r2SCAN+rVV10 gives SrSn2Bi (P4/mmm, tetragonal) a volume of 29.5 Å³/atom.